Relaxed structures from a DFT study of NH2 adsorbed on Ir(111) precovered with 6.8 CN per nm²

They can include metastable forms and reference structures, such as a clean host or a free molecule. Learned potentials proposed many of the starting structures, and made any amorphous part.

A slab (C7H2Ir96N8), relaxed in rev-vdW-DF2 with the first 64 atoms held:
113
Lattice="10.9144 0 0 -5.4572 9.4522 0 0 0 27.5" pbc="T T F"
Ir 1.364 0.788 6
Ir 4.093 0.788 6
Ir 6.822 0.788 6
Ir 9.55 0.788 6
Ir 0 3.151 6
Ir 2.729 3.151 6
Ir 5.457 3.151 6
Ir 8.186 3.151 6
Ir -1.364 5.514 6
Ir 1.364 5.514 6
Ir 4.093 5.514 6
Ir 6.822 5.514 6
Ir -2.729 7.877 6
Ir 0 7.877 6
Ir 2.729 7.877 6
Ir 5.457 7.877 6
Ir 0 0 8.228
Ir 2.729 0 8.228
Ir 5.457 0 8.228
Ir 8.186 0 8.228
Ir -1.364 2.363 8.228
Ir 1.364 2.363 8.228
Ir 4.093 2.363 8.228
Ir 6.822 2.363 8.228
Ir -2.729 4.726 8.228
Ir 0 4.726 8.228
Ir 2.729 4.726 8.228
Ir 5.457 4.726 8.228
Ir -4.093 7.089 8.228
Ir -1.364 7.089 8.228
Ir 1.364 7.089 8.228
Ir 4.093 7.089 8.228
Ir 0 1.575 10.456
Ir 2.729 1.575 10.456
Ir 5.457 1.575 10.456
Ir 8.186 1.575 10.456
Ir -1.364 3.938 10.456
Ir 1.364 3.938 10.456
Ir 4.093 3.938 10.456
Ir 6.822 3.938 10.456
Ir -2.729 6.301 10.456
Ir 0 6.301 10.456
Ir 2.729 6.301 10.456
Ir 5.457 6.301 10.456
Ir -4.093 8.665 10.456
Ir -1.364 8.665 10.456
Ir 1.364 8.665 10.456
Ir 4.093 8.665 10.456
Ir 1.364 0.788 12.684
Ir 4.093 0.788 12.684
Ir 6.822 0.788 12.684
Ir 9.55 0.788 12.684
Ir 0 3.151 12.684
Ir 2.729 3.151 12.684
Ir 5.457 3.151 12.684
Ir 8.186 3.151 12.684
Ir -1.364 5.514 12.684
Ir 1.364 5.514 12.684
Ir 4.093 5.514 12.684
Ir 6.822 5.514 12.684
Ir -2.729 7.877 12.684
Ir 0 7.877 12.684
Ir 2.729 7.877 12.684
Ir 5.457 7.877 12.684
Ir 0.012 0.008 14.888
Ir 2.747 0.012 14.907
Ir 5.457 0.006 14.938
Ir 8.187 0.002 14.926
Ir 9.549 2.346 14.937
Ir 4.099 2.35 14.944
Ir 6.824 2.353 14.878
Ir -2.716 4.744 14.908
Ir -0.011 4.706 14.913
Ir 2.722 4.697 14.909
Ir 5.448 4.718 14.873
Ir -4.084 7.084 14.92
Ir -1.344 7.094 14.905
Ir 1.366 7.081 14.882
Ir 4.094 7.1 14.923
Ir 1.365 2.368 14.958
Ir 6.826 3.983 17.001
Ir 2.744 6.313 17.025
Ir -4.103 8.661 17.034
Ir 8.109 1.593 17.123
Ir 1.372 3.884 17.13
Ir 4.106 3.922 17.146
Ir -2.749 6.283 17.109
Ir 0.007 6.27 17.107
Ir 5.467 6.325 17.115
Ir 1.379 8.597 17.134
Ir 4.099 8.637 17.13
Ir -1.348 8.66 17.141
Ir -0.001 1.576 17.158
Ir 2.756 1.574 17.182
Ir 5.492 1.58 17.173
Ir -1.408 3.916 17.153
C 4.639 4.93 18.738
C 0.792 5.419 18.694
C -2.088 7.773 18.723
C 10.405 0.559 18.75
N 6.819 1.71 18.775
C 2.84 1.526 19.135
C -1.796 3.807 19.068
C 1.379 8.361 19.076
H 6.904 2.579 19.327
N -2.677 6.929 19.347
H 6.821 0.906 19.427
N 1.381 4.601 19.352
N 5.169 5.812 19.363
N 4.51 9.071 19.363
N 8.748 3.685 20.176
N 1.345 8.296 20.248
N 2.916 1.467 20.304

A slab (C7H2Ir96N8), relaxed in rev-vdW-DF2 with the first 64 atoms held:
113
Lattice="10.9144 0 0 -5.4572 9.4522 0 0 0 27.5" pbc="T T F"
Ir 1.364 0.788 6
Ir 4.093 0.788 6
Ir 6.822 0.788 6
Ir 9.55 0.788 6
Ir 0 3.151 6
Ir 2.729 3.151 6
Ir 5.457 3.151 6
Ir 8.186 3.151 6
Ir -1.364 5.514 6
Ir 1.364 5.514 6
Ir 4.093 5.514 6
Ir 6.822 5.514 6
Ir -2.729 7.877 6
Ir 0 7.877 6
Ir 2.729 7.877 6
Ir 5.457 7.877 6
Ir 0 0 8.228
Ir 2.729 0 8.228
Ir 5.457 0 8.228
Ir 8.186 0 8.228
Ir -1.364 2.363 8.228
Ir 1.364 2.363 8.228
Ir 4.093 2.363 8.228
Ir 6.822 2.363 8.228
Ir -2.729 4.726 8.228
Ir 0 4.726 8.228
Ir 2.729 4.726 8.228
Ir 5.457 4.726 8.228
Ir -4.093 7.089 8.228
Ir -1.364 7.089 8.228
Ir 1.364 7.089 8.228
Ir 4.093 7.089 8.228
Ir 0 1.575 10.456
Ir 2.729 1.575 10.456
Ir 5.457 1.575 10.456
Ir 8.186 1.575 10.456
Ir -1.364 3.938 10.456
Ir 1.364 3.938 10.456
Ir 4.093 3.938 10.456
Ir 6.822 3.938 10.456
Ir -2.729 6.301 10.456
Ir 0 6.301 10.456
Ir 2.729 6.301 10.456
Ir 5.457 6.301 10.456
Ir -4.093 8.665 10.456
Ir -1.364 8.665 10.456
Ir 1.364 8.665 10.456
Ir 4.093 8.665 10.456
Ir 1.364 0.788 12.684
Ir 4.093 0.788 12.684
Ir 6.822 0.788 12.684
Ir 9.55 0.788 12.684
Ir 0 3.151 12.684
Ir 2.729 3.151 12.684
Ir 5.457 3.151 12.684
Ir 8.186 3.151 12.684
Ir -1.364 5.514 12.684
Ir 1.364 5.514 12.684
Ir 4.093 5.514 12.684
Ir 6.822 5.514 12.684
Ir -2.729 7.877 12.684
Ir 0 7.877 12.684
Ir 2.729 7.877 12.684
Ir 5.457 7.877 12.684
Ir 8.179 0.01 14.902
Ir 4.084 2.333 14.897
Ir -1.342 2.365 14.872
Ir 1.38 2.367 14.89
Ir 6.817 2.354 14.876
Ir -2.72 4.729 14.889
Ir 0.013 4.734 14.937
Ir 2.736 4.712 14.93
Ir 5.452 4.724 14.89
Ir -1.364 7.077 14.921
Ir 1.379 7.067 14.948
Ir 4.102 7.081 14.927
Ir -2.709 9.429 14.912
Ir 0.008 9.438 14.914
Ir 5.463 9.432 14.919
Ir 6.8 7.086 14.953
Ir 0.002 1.582 17.02
Ir 6.824 3.937 17.002
Ir 2.726 1.547 17.128
Ir 5.482 1.549 17.147
Ir 8.2 1.606 17.074
Ir -1.337 3.938 17.14
Ir 4.09 3.877 17.066
Ir -2.722 6.264 17.108
Ir 0.022 6.255 17.131
Ir 2.776 6.264 17.125
Ir -1.326 8.639 17.134
Ir -4.109 8.652 17.107
Ir 1.401 8.7 17.129
Ir 4.117 8.729 17.117
Ir 1.37 3.931 17.184
Ir 5.427 6.307 17.394
C 2.037 0.657 18.737
C 5.042 2.569 18.747
C 8.854 3.092 18.747
C -0.727 7.686 18.747
C 2.512 8.802 18.738
C 6.785 6.093 18.8
N 3.912 6.185 18.829
C 1.396 3.892 19.136
N 8.244 2.324 19.433
N 4.579 3.457 19.402
H 3.933 5.315 19.387
N -0.214 6.823 19.403
H 3.869 7.025 19.436
N 3.487 8.847 19.438
N -3.983 9.272 19.389
N -3.264 5.982 19.614
N 1.443 3.858 20.307

A slab (C7H2Ir96N8), relaxed in rev-vdW-DF2 with the first 64 atoms held:
113
Lattice="10.9144 0 0 -5.4572 9.4522 0 0 0 27.5" pbc="T T F"
Ir 1.364 0.788 6
Ir 4.093 0.788 6
Ir 6.822 0.788 6
Ir 9.55 0.788 6
Ir 0 3.151 6
Ir 2.729 3.151 6
Ir 5.457 3.151 6
Ir 8.186 3.151 6
Ir -1.364 5.514 6
Ir 1.364 5.514 6
Ir 4.093 5.514 6
Ir 6.822 5.514 6
Ir -2.729 7.877 6
Ir 0 7.877 6
Ir 2.729 7.877 6
Ir 5.457 7.877 6
Ir 0 0 8.228
Ir 2.729 0 8.228
Ir 5.457 0 8.228
Ir 8.186 0 8.228
Ir -1.364 2.363 8.228
Ir 1.364 2.363 8.228
Ir 4.093 2.363 8.228
Ir 6.822 2.363 8.228
Ir -2.729 4.726 8.228
Ir 0 4.726 8.228
Ir 2.729 4.726 8.228
Ir 5.457 4.726 8.228
Ir -4.093 7.089 8.228
Ir -1.364 7.089 8.228
Ir 1.364 7.089 8.228
Ir 4.093 7.089 8.228
Ir 0 1.575 10.456
Ir 2.729 1.575 10.456
Ir 5.457 1.575 10.456
Ir 8.186 1.575 10.456
Ir -1.364 3.938 10.456
Ir 1.364 3.938 10.456
Ir 4.093 3.938 10.456
Ir 6.822 3.938 10.456
Ir -2.729 6.301 10.456
Ir 0 6.301 10.456
Ir 2.729 6.301 10.456
Ir 5.457 6.301 10.456
Ir -4.093 8.665 10.456
Ir -1.364 8.665 10.456
Ir 1.364 8.665 10.456
Ir 4.093 8.665 10.456
Ir 1.364 0.788 12.684
Ir 4.093 0.788 12.684
Ir 6.822 0.788 12.684
Ir 9.55 0.788 12.684
Ir 0 3.151 12.684
Ir 2.729 3.151 12.684
Ir 5.457 3.151 12.684
Ir 8.186 3.151 12.684
Ir -1.364 5.514 12.684
Ir 1.364 5.514 12.684
Ir 4.093 5.514 12.684
Ir 6.822 5.514 12.684
Ir -2.729 7.877 12.684
Ir 0 7.877 12.684
Ir 2.729 7.877 12.684
Ir 5.457 7.877 12.684
Ir 0.026 0.002 14.926
Ir 2.747 0.008 14.938
Ir 4.108 2.342 14.893
Ir 1.371 2.35 14.906
Ir 6.834 2.369 14.932
Ir 9.552 2.355 14.899
Ir -2.708 4.715 14.912
Ir 2.735 4.72 14.889
Ir 5.473 4.728 14.869
Ir -4.072 7.096 14.902
Ir -1.35 7.091 14.899
Ir 1.378 7.078 14.945
Ir 4.112 7.082 14.905
Ir 0.013 9.44 14.936
Ir 2.739 9.441 14.886
Ir 0.03 4.724 14.952
Ir 4.145 3.946 17
Ir -2.684 6.283 17.037
Ir 4.139 8.616 17.049
Ir -0.025 1.524 17.108
Ir 8.175 1.547 17.114
Ir 2.734 1.588 17.149
Ir 5.443 1.598 17.143
Ir -1.349 3.927 17.144
Ir 1.436 3.902 17.146
Ir 6.863 3.915 17.11
Ir 0.042 6.253 17.136
Ir 5.472 6.317 17.139
Ir 1.405 8.631 17.105
Ir 2.767 6.274 17.168
Ir -4.073 8.669 17.17
Ir -1.355 8.677 17.165
C 7.859 0.446 18.711
C 6.256 5.427 18.698
C -0.879 7.604 18.735
N 2.204 2.788 18.752
C -0.85 2.949 18.755
C 5.186 1.821 19.072
C 2.909 5.928 19.088
C -4.031 8.672 19.125
H 2.951 3.19 19.341
N 6.851 4.591 19.332
N -0.458 6.653 19.345
N -0.399 2.063 19.428
H 1.469 2.392 19.369
N 1.989 8.981 19.369
N 4.945 2.022 20.203
N 3.033 5.578 20.201
N -3.98 8.674 20.297

A slab (C7H2Ir96N8), relaxed in rev-vdW-DF2 with the first 64 atoms held:
113
Lattice="10.9144 0 0 -5.4572 9.4522 0 0 0 27.5" pbc="T T F"
Ir 1.364 0.788 6
Ir 4.093 0.788 6
Ir 6.822 0.788 6
Ir 9.55 0.788 6
Ir 0 3.151 6
Ir 2.729 3.151 6
Ir 5.457 3.151 6
Ir 8.186 3.151 6
Ir -1.364 5.514 6
Ir 1.364 5.514 6
Ir 4.093 5.514 6
Ir 6.822 5.514 6
Ir -2.729 7.877 6
Ir 0 7.877 6
Ir 2.729 7.877 6
Ir 5.457 7.877 6
Ir 0 0 8.228
Ir 2.729 0 8.228
Ir 5.457 0 8.228
Ir 8.186 0 8.228
Ir -1.364 2.363 8.228
Ir 1.364 2.363 8.228
Ir 4.093 2.363 8.228
Ir 6.822 2.363 8.228
Ir -2.729 4.726 8.228
Ir 0 4.726 8.228
Ir 2.729 4.726 8.228
Ir 5.457 4.726 8.228
Ir -4.093 7.089 8.228
Ir -1.364 7.089 8.228
Ir 1.364 7.089 8.228
Ir 4.093 7.089 8.228
Ir 0 1.575 10.456
Ir 2.729 1.575 10.456
Ir 5.457 1.575 10.456
Ir 8.186 1.575 10.456
Ir -1.364 3.938 10.456
Ir 1.364 3.938 10.456
Ir 4.093 3.938 10.456
Ir 6.822 3.938 10.456
Ir -2.729 6.301 10.456
Ir 0 6.301 10.456
Ir 2.729 6.301 10.456
Ir 5.457 6.301 10.456
Ir -4.093 8.665 10.456
Ir -1.364 8.665 10.456
Ir 1.364 8.665 10.456
Ir 4.093 8.665 10.456
Ir 1.364 0.788 12.684
Ir 4.093 0.788 12.684
Ir 6.822 0.788 12.684
Ir 9.55 0.788 12.684
Ir 0 3.151 12.684
Ir 2.729 3.151 12.684
Ir 5.457 3.151 12.684
Ir 8.186 3.151 12.684
Ir -1.364 5.514 12.684
Ir 1.364 5.514 12.684
Ir 4.093 5.514 12.684
Ir 6.822 5.514 12.684
Ir -2.729 7.877 12.684
Ir 0 7.877 12.684
Ir 2.729 7.877 12.684
Ir 5.457 7.877 12.684
Ir 0.012 0.002 14.871
Ir 2.749 0.02 14.936
Ir 5.462 0.009 14.941
Ir 8.178 0.017 14.873
Ir -1.353 2.369 14.925
Ir 1.36 2.366 14.906
Ir 4.1 2.364 14.914
Ir 6.828 2.377 14.929
Ir -2.699 4.715 14.918
Ir 2.721 4.715 14.898
Ir 5.479 4.721 14.871
Ir -4.066 7.09 14.893
Ir -1.363 7.094 14.935
Ir 4.093 7.087 14.881
Ir 0.019 4.736 14.963
Ir 1.362 7.084 14.956
Ir 5.465 6.359 17.02
Ir 4.102 8.638 17.018
Ir -0.041 1.548 17.075
Ir 2.723 1.612 17.14
Ir 8.193 1.593 17.139
Ir 6.851 3.937 17.142
Ir 4.151 3.965 17.081
Ir -2.726 6.334 17.096
Ir 2.724 6.337 17.112
Ir -4.077 8.654 17.133
Ir 1.411 8.667 17.101
Ir 5.438 1.623 17.16
Ir -1.316 3.912 17.166
Ir 1.386 3.905 17.167
Ir 0.042 6.279 17.151
Ir -1.367 8.694 17.183
C 3.874 5.138 18.641
C 0.634 0.008 18.734
C 7.878 0.509 18.734
C 7.118 5.094 18.699
N 2.06 2.76 18.772
C -0.747 7.699 18.754
C 5.176 1.818 19.096
C -1.137 3.811 19.111
N 0.06 0.794 19.435
H 1.315 2.338 19.354
H 2.806 3.118 19.383
N -3.46 6.047 19.352
N 3.455 6.01 19.358
N -0.228 6.799 19.363
N 2.057 9.007 19.366
N 4.919 2.006 20.225
N -0.993 3.718 20.271

A slab (C7H2Ir96N8), relaxed in rev-vdW-DF2 with the first 64 atoms held:
113
Lattice="10.9144 0 0 -5.4572 9.4522 0 0 0 27.5" pbc="T T F"
Ir 1.364 0.788 6
Ir 4.093 0.788 6
Ir 6.822 0.788 6
Ir 9.55 0.788 6
Ir 0 3.151 6
Ir 2.729 3.151 6
Ir 5.457 3.151 6
Ir 8.186 3.151 6
Ir -1.364 5.514 6
Ir 1.364 5.514 6
Ir 4.093 5.514 6
Ir 6.822 5.514 6
Ir -2.729 7.877 6
Ir 0 7.877 6
Ir 2.729 7.877 6
Ir 5.457 7.877 6
Ir 0 0 8.228
Ir 2.729 0 8.228
Ir 5.457 0 8.228
Ir 8.186 0 8.228
Ir -1.364 2.363 8.228
Ir 1.364 2.363 8.228
Ir 4.093 2.363 8.228
Ir 6.822 2.363 8.228
Ir -2.729 4.726 8.228
Ir 0 4.726 8.228
Ir 2.729 4.726 8.228
Ir 5.457 4.726 8.228
Ir -4.093 7.089 8.228
Ir -1.364 7.089 8.228
Ir 1.364 7.089 8.228
Ir 4.093 7.089 8.228
Ir 0 1.575 10.456
Ir 2.729 1.575 10.456
Ir 5.457 1.575 10.456
Ir 8.186 1.575 10.456
Ir -1.364 3.938 10.456
Ir 1.364 3.938 10.456
Ir 4.093 3.938 10.456
Ir 6.822 3.938 10.456
Ir -2.729 6.301 10.456
Ir 0 6.301 10.456
Ir 2.729 6.301 10.456
Ir 5.457 6.301 10.456
Ir -4.093 8.665 10.456
Ir -1.364 8.665 10.456
Ir 1.364 8.665 10.456
Ir 4.093 8.665 10.456
Ir 1.364 0.788 12.684
Ir 4.093 0.788 12.684
Ir 6.822 0.788 12.684
Ir 9.55 0.788 12.684
Ir 0 3.151 12.684
Ir 2.729 3.151 12.684
Ir 5.457 3.151 12.684
Ir 8.186 3.151 12.684
Ir -1.364 5.514 12.684
Ir 1.364 5.514 12.684
Ir 4.093 5.514 12.684
Ir 6.822 5.514 12.684
Ir -2.729 7.877 12.684
Ir 0 7.877 12.684
Ir 2.729 7.877 12.684
Ir 5.457 7.877 12.684
Ir -0.009 0.016 14.917
Ir -1.354 2.35 14.901
Ir 1.384 2.354 14.904
Ir 4.104 2.362 14.896
Ir 6.828 2.363 14.922
Ir -2.704 4.724 14.874
Ir 0.015 4.729 14.894
Ir 2.719 4.718 14.907
Ir 5.461 4.717 14.892
Ir -4.083 7.091 14.889
Ir -1.355 7.096 14.941
Ir 4.077 7.092 14.9
Ir -2.73 9.442 14.917
Ir 0.031 9.419 14.949
Ir 2.723 9.444 14.946
Ir 1.376 7.091 14.961
Ir -1.366 3.926 17.021
Ir 5.461 6.293 16.999
Ir 0.002 1.567 17.097
Ir 2.768 1.559 17.113
Ir 5.487 1.615 17.053
Ir 1.367 3.912 17.119
Ir 6.826 3.912 17.111
Ir -2.717 6.292 17.138
Ir 2.725 6.287 17.113
Ir -4.075 8.637 17.101
Ir -1.361 8.609 17.125
Ir 4.101 8.661 17.141
Ir 8.188 1.598 17.163
Ir 4.127 3.91 17.161
Ir -0.013 6.266 17.16
Ir 1.366 8.654 17.268
C 3.471 0.668 18.714
C 0.762 2.984 18.736
C 3.688 4.982 18.739
C 7.498 5.396 18.731
C 5.235 8.465 18.73
C 8.202 1.698 19.112
C -0.12 6.069 19.102
N 1.371 8.612 19.153
N 0.27 2.106 19.388
N 6.924 4.56 19.376
N 3.233 5.897 19.373
N -4.661 8.384 19.364
N -1.462 9.273 19.386
H 0.878 7.883 19.693
H 1.858 9.324 19.724
N 8.142 1.655 20.284
N -0.163 5.992 20.272

A slab (C7Ir96N7), relaxed in rev-vdW-DF2 with the first 64 atoms held:
110
Lattice="10.9144 0 0 -5.4572 9.4522 0 0 0 27.5" pbc="T T F"
Ir 1.364 0.788 6
Ir 4.093 0.788 6
Ir 6.822 0.788 6
Ir 9.55 0.788 6
Ir 0 3.151 6
Ir 2.729 3.151 6
Ir 5.457 3.151 6
Ir 8.186 3.151 6
Ir -1.364 5.514 6
Ir 1.364 5.514 6
Ir 4.093 5.514 6
Ir 6.822 5.514 6
Ir -2.729 7.877 6
Ir 0 7.877 6
Ir 2.729 7.877 6
Ir 5.457 7.877 6
Ir 0 0 8.228
Ir 2.729 0 8.228
Ir 5.457 0 8.228
Ir 8.186 0 8.228
Ir -1.364 2.363 8.228
Ir 1.364 2.363 8.228
Ir 4.093 2.363 8.228
Ir 6.822 2.363 8.228
Ir -2.729 4.726 8.228
Ir 0 4.726 8.228
Ir 2.729 4.726 8.228
Ir 5.457 4.726 8.228
Ir -4.093 7.089 8.228
Ir -1.364 7.089 8.228
Ir 1.364 7.089 8.228
Ir 4.093 7.089 8.228
Ir 0 1.575 10.456
Ir 2.729 1.575 10.456
Ir 5.457 1.575 10.456
Ir 8.186 1.575 10.456
Ir -1.364 3.938 10.456
Ir 1.364 3.938 10.456
Ir 4.093 3.938 10.456
Ir 6.822 3.938 10.456
Ir -2.729 6.301 10.456
Ir 0 6.301 10.456
Ir 2.729 6.301 10.456
Ir 5.457 6.301 10.456
Ir -4.093 8.665 10.456
Ir -1.364 8.665 10.456
Ir 1.364 8.665 10.456
Ir 4.093 8.665 10.456
Ir 1.364 0.788 12.684
Ir 4.093 0.788 12.684
Ir 6.822 0.788 12.684
Ir 9.55 0.788 12.684
Ir 0 3.151 12.684
Ir 2.729 3.151 12.684
Ir 5.457 3.151 12.684
Ir 8.186 3.151 12.684
Ir -1.364 5.514 12.684
Ir 1.364 5.514 12.684
Ir 4.093 5.514 12.684
Ir 6.822 5.514 12.684
Ir -2.729 7.877 12.684
Ir 0 7.877 12.684
Ir 2.729 7.877 12.684
Ir 5.457 7.877 12.684
Ir 8.182 0.003 14.91
Ir 4.089 2.337 14.915
Ir 6.822 2.35 14.894
Ir -1.341 2.36 14.883
Ir 1.383 2.363 14.894
Ir -2.714 4.724 14.896
Ir 0.01 4.727 14.947
Ir 2.736 4.708 14.935
Ir 5.451 4.715 14.895
Ir -4.09 7.099 14.92
Ir -1.37 7.071 14.926
Ir 1.362 7.072 14.915
Ir 4.1 7.081 14.907
Ir -2.702 9.439 14.914
Ir 0.01 9.445 14.923
Ir 5.462 9.432 14.918
Ir 0.003 1.564 17.026
Ir 6.834 3.923 17.004
Ir 2.734 1.55 17.132
Ir 8.208 1.565 17.099
Ir 4.078 3.939 17.122
Ir 0.019 6.247 17.142
Ir -2.713 6.27 17.109
Ir 2.762 6.251 17.064
Ir 5.443 6.29 17.14
Ir -4.1 8.65 17.102
Ir -1.319 8.636 17.138
Ir 1.393 8.685 17.123
Ir 4.142 8.656 17.114
Ir 5.487 1.549 17.164
Ir -1.343 3.926 17.155
Ir 1.376 3.93 17.193
C 2.035 0.652 18.734
C 5.075 2.645 18.729
C 6.573 6.072 18.72
C 2.555 8.375 18.682
C 8.958 2.976 18.752
C -0.747 7.675 18.755
C 1.349 3.833 19.142
N 8.441 2.089 19.377
N 4.635 3.565 19.368
N -3.336 5.968 19.37
N -0.239 6.806 19.409
N 3.55 8.279 19.355
N -3.988 9.256 19.371
N 1.316 3.721 20.309
